We ran r2SCAN+rVV10 on a surface O atom (bonded to Ir, and to C and Mo of the adsorbate; 0.9 Å above the adsorbate-free surface's top heavy atom) beside intact adsorbed Mo(CO)6 on O-covered Ir(111) (0.25 ML, fcc sites, 2×2) (coverage = 0.98/nm2) (remark: partly dissociated, with a bond stretched by over 18%; at best metastable, as a reacted form is lower; a bond of the surface opens) and found that its interatomic distance between bonded O and Ir atoms is 2.21 angstrom, its O–C bond length to the adsorbate is 1.27 angstrom and its O–Mo bond length to the adsorbate is 2.20 angstrom.